According to MGGAC, the (101) surface plane of Mn2GeSe4 in I-42m, tetragonal (15.2 Å thick film) (remark: not the ground state) has a largest spin moment on one atom of 4.508 μB.
At the HSE06 level, the (100) surface plane of CoAgCu in C2/m, monoclinic (11.9 Å thick film) (remark: doubtful: the cells may be in different spin or electronic states, so their differences needn't come from the stated change) shows a largest spin moment on one atom of 2.042 μB.
At the HISS level, CsPrS2 in P6_3/mmc, hexagonal shows a largest spin moment on one atom of 2.032 μB.
At the r2SCAN level, CsMnCrF6 in P312 shows a largest spin moment on one atom of 4.611 μB.
At the PBEsol+D3(BJ) level, the neutral nitrogen vacancy in K2NaAg3C6N6 in P-31m, trigonal (36-site supercell) (remark: doubtful: differences from other cells or methods may come from unequal k-meshes, smearings or other settings) shows a largest spin moment on one atom of 1.114 μB.
According to optPBE-vdW, the (11-20) surface plane of Na2TaVSe4 in P-6m2, hexagonal (8.6 Å thick film) has a largest spin moment on one atom of 2.158 μB.
At the HSE06 level, a (001) slab of cerium sesquisulfide (Ce2S3) (thickness: approx. 8 Å) shows a largest spin moment on one atom of 0.967 μB.
At the vdW-DF-C09 level, the (100) surface plane of AgMnO2 in C2/m, monoclinic (10.7 Å thick film) (remark: not the ground state) shows a largest spin moment on one atom of 3.640 μB.
At the LDA level, CoS26 in P1, triclinic shows a largest spin moment on one atom of 0.832 μB.
At the LDA level, Zn17AgSe18 in R3m, rhombohedral (remark: doubtful) shows a largest spin moment on one atom of 0.000 μB.
According to PBEsol, MnSb4Se7 in C2/m (remark: not the ground state) has a largest spin moment on one atom of 4.218 μB.
According to DD-r²SCANH, the neutral bromine vacancy in Rb2CdCl2Br2 in I4/mmm, tetragonal (35-site supercell) has a largest spin moment on one atom of 0.171 μB.
According to r²SCAN+rVV10, the (010) surface plane of LiLa2ReO6 in P2_1/c, monoclinic (11.3 Å thick film) (remark: doubtful: differences from other cells or methods may come from unequal k-meshes, smearings or other settings) has a largest spin moment on one atom of 1.548 μB.
At the HISS level, niobium on the gallium site in delafossite copper gallium oxide (x_Nb = 14.3%) (remark: doubtful: differences from other cells or methods may come from unequal k-meshes, smearings or other settings) shows a largest spin moment on one atom of 1.181 μB.
According to SOGGA11, MgMnO2 in C2/m, monoclinic has a largest spin moment on one atom of 4.408 μB.
At the HSE06 level, the (11-20) surface plane of FeCoNi2 in P-3m1, trigonal (4.9 Å thick film) shows a largest spin moment on one atom of 3.345 μB.
At the HSE06 level, cotunnite-type europium(II) chloride shows a largest spin moment on one atom of 6.936 μB.
At the BEEF-vdW level, Rb2AgCrCl6 in Fm-3m, cubic shows a largest spin moment on one atom of 2.911 μB.
According to PBEsol, CsFe2S3 in C2/m, monoclinic has a largest spin moment on one atom of 1.842 μB.
At the r2SCAN level, GdCoB2 in Cc, monoclinic shows a largest spin moment on one atom of 7.039 μB.
At the HISS level, Mn4ZnN3 in P6_3/mmc, hexagonal shows a largest spin moment on one atom of 4.006 μB.
At the HISS level, TiVO4 in Pmma, orthorhombic shows a largest spin moment on one atom of 0.867 μB.
According to HSE06, RbMgCrBr6 in P312, trigonal has a largest spin moment on one atom of 3.036 μB.
According to MGGAC, MoMnF5 in C2/c has a largest spin moment on one atom of 4.626 μB.
According to LDA+U, the (010) surface of K2VCl3F in Immm (4.9 Å film) (remark: not the ground state) has a largest spin moment on one atom of 2.815 μB.
At the PBEsol level, a (110) slab of Cs2NaTiBr6 (thickness of about 8 Å, with substitution of the outermost Br by Cl) shows a largest spin moment on one atom of 0.814 μB.
According to HSE06, Mn3NiSe6 in R-3, rhombohedral (remark: doubtful) has a largest spin moment on one atom of 3.896 μB.
At the HSE06 level, BaCaIr2O8 in C2, monoclinic shows a largest spin moment on one atom of 0.525 μB.
At the LDA level, the neutral barium vacancy in barium hafnium sulfide (BaHfS3) in R-3c, rhombohedral (30-site supercell) shows a largest spin moment on one atom of 0.000 μB.
At the HSE06 level, a neutral C vacancy in CsCuC2 in P42/mmc (32-atom cell) (remark: doubtful: differences from other cells or methods may come from unequal k-meshes, smearings or other settings) shows a largest spin moment on one atom of 1.065 μB.
According to mTASK, a sheet of MnS2O6F2 in P-3 (2 layers) has a largest spin moment on one atom of 4.731 μB.
According to r²SCAN+rVV10, HCuTlSeO5 in P2_1/m, monoclinic (remark: not the ground state) has a largest spin moment on one atom of 0.685 μB.